Calculated properties

## third transition state in the aqueous cleavage of the Si-N bond of Si(OH)2F-NHSiH3 (a cluster model of silicon nitride) by HF2⁻ with NH4⁺, 3 further explicit waters, etchant at 1 mol/L, its parts already together, associative path; at this point: Si-N breaks
ωB97M-V/SMD//B3LYP-D4 results
Si–N(leaving group) Wiberg bond index: 0.23
IAO partial charge of the central Si: 1.98 e
leaving-nitrogen IAO charge: -0.97 e

## the first transition state in the aqueous cleavage of the Si-N bond of SiF3-NHSiH3 (a cluster model of silicon nitride) by HF, 1 further explicit water, etchant at 1 mol/L, associative path; at this point: Si-F forms and H transfer
ωB97M-V/SMD//B3LYP-D4 results
Si–N(leaving group) Wiberg bond index: 0.84
IAO partial charge of the central Si: 2.03 e
leaving-nitrogen IAO charge: -1.21 e
Wiberg bond order (WBO) of the forming silicon–fluorine bond: 0.20

## second transition state in the aqueous cleavage of the Si-N bond of Si(NH2)(OH)2-NH2 (a cluster model of silicon nitride) by F⁻ with NH4⁺, 3 further explicit waters, etchant at 1 mol/L, its parts already together, associative path; at this point: H transfer
ωB97M-V/SMD//B3LYP-D4 results
Si–N(leaving group) Wiberg bond index: 0.59
IAO partial charge of the central Si: 1.83 e
leaving-nitrogen IAO charge: -0.90 e

## second intermediate in the aqueous cleavage of the Si-N bond of SiCl(OH)2-NHSiH3 (a cluster model of nitride with leftover Cl) by HO2⁻ (keeping its O-O bond), 3 further explicit waters, etchant at 1 mol/L, associative path; at this point: adduct
ωB97M-V/SMD//B3LYP-D4 results
Si–N(leaving group) Wiberg bond index: 0.47
IAO partial charge of the central Si: 1.73 e
leaving-nitrogen IAO charge: -0.97 e

## the third transition state in the aqueous cleavage of the Si-N bond of Si(OSi(OH)3)(OH)2-NHSiH3 (a cluster model of nitride with silica on it) by F⁻ with NH4⁺, 3 further explicit waters, etchant at 1 mol/L, its parts already together, associative path; at this point: H transfer
ωB97M-V/SMD//B3LYP-D4 results
Si–N(leaving group) Wiberg bond index: 0.36
IAO partial charge of the central Si: 1.88 e
leaving-nitrogen IAO charge: -0.94 e

## fifth intermediate in the aqueous cleavage of the Si-N bond of Si(NH2)2(OH)-NHSiH3 (a cluster model of silicon nitride) by HF, 2 further explicit waters, etchant at 1 mol/L, associative path; at this point: adduct
ωB97M-V/SMD//B3LYP-D4 results
Si–N(leaving group) Wiberg bond index: 0.48
IAO partial charge of the central Si: 1.81 e
leaving-nitrogen IAO charge: -0.98 e
Wiberg bond index of the newly formed Si–F bond: 0.47

## the second transition state in the aqueous cleavage of the Si-N bond of SiF3-N(CH3)SiH3 (a cluster model of SiCN) by OH⁻, 3 further explicit waters, etchant at 1 mol/L, associative path; at this point: H transfer
ωB97M-V/SMD//B3LYP-D4 results
Si–N(leaving group) Wiberg bond index: 0.51
IAO partial charge of the central Si: 1.97 e
leaving-nitrogen IAO charge: -0.90 e

## third intermediate in the aqueous cleavage of the Si-N bond of Si(CH3)(NH2)2-NHSiH3 (a cluster model of SiCN) by F⁻ with NH4⁺, 3 further explicit waters, etchant at 1 mol/L, its parts already together, associative path; at this point: adduct
ωB97M-V/SMD//B3LYP-D4 results
Si–N(leaving group) Wiberg bond index: 0.31
IAO partial charge of the central Si: 1.72 e
leaving-nitrogen IAO charge: -0.96 e
Wiberg bond index of the newly formed Si–F bond: 0.49